Calculated properties

[PBEsol + non-self-consistent spin-orbit coupling on rescaled r2SCAN geometries] TaP (I41md), free-standing 1.14 nm thick (001) film, 8 atomic layers, unlike faces with the top one Ta-terminated, with 9 N atoms/nm² adsorbed in an ordered layer on the top face, 300 K, current along the less conductive in-plane <100> axis (remark: not checked against measurements; for the clean film: functionals differ widely on its moments): ballistic conductance relative to the clean film along the same crystal direction = 0.787
[r2SCAN] TiSi2 (Fddd), free-standing 1.24 nm thick (111) film, with a the shortest axis and c the longest, 20 atomic layers, both faces Si-terminated and cut 0.28 Å above the next Si layer, with 4.4 N atoms/nm² adsorbed in an ordered layer on the top face, 300 K, current along [1-10] (remark: not checked against measurements; for the clean film: partly reconstructed from the ideal cut): ballistic conductance relative to the clean film along the same crystal direction = 0.830